Crystal & Symmetry & System & Functional & Remark & Result \\
\hline
ordered ZnSe$_{0.2}$Te$_{0.8}$ & I-4m2, #119 & - & PET-MAD-S 1.6 (machine-learned potential) & - & bulk modulus 49 GPa \\
ordered Sn$_{0.25}$Ge$_{0.75}$S$_{0.5}$Se$_{0.5}$ & R3m, #160 & neutral Sn-on-Ge antisite defect (site 2 of 3), supercell size: 32 atoms, reference: pure elements & r2SCAN & doubtful: it relaxed to a cell whose proportions differ from the given one's by over 8% & formation energy -0.35 eV \\
Hf2NbC3 & P-3m1 & - & LDA & - & density of states within about 0.2 eV of the Fermi level 0.271 states/eV per atom \\
BeLa3CrS7 & P63 & neutral La vacancy, 24-atom cell & HSE06 & not the ground state; doubtful: the moment doesn't fit the electron count, so bands are partly filled on this k-mesh & calculated widest gap near the Fermi level 1.292 eV; calculated gap between filled and empty levels 0.000 eV; net spin moment of the cell 6.25 μB; largest spin moment on one atom 3.025 μB \\
Fe$_{6}$PdNi$_{5}$ & Cmmm, #65 & - & MACE-MPA-0 (machine-learned potential) & - & lowest optical phonon at the zone centre (negative if imaginary) 118.2 cm⁻¹ \\
Ta$_{5}$GaB$_{2}$ & Fmmm, #69 & neutral Ga-on-Ta antisite defect (14-fold site), supercell size: 32 atoms, reference: pure elements & PBEsol & - & formation energy 1.19 eV \\
BiTeO$_{3}$I & P2$_{1}$/c, #14 & - & HSE06+D3(BJ) & - & calculated widest gap near the Fermi level 3.307 eV; calculated gap between filled and empty levels 3.307 eV \\
YGa$_{3}$ & Pm-3m, #221 & Ca substitutional on Y, 1/8 substitution & r2SCAN & - & lattice constant a 4.249 Å; mean distance from the doped site to its 12 nearest neighbours 2.998 Å; change in volume per atom 0.218 % \\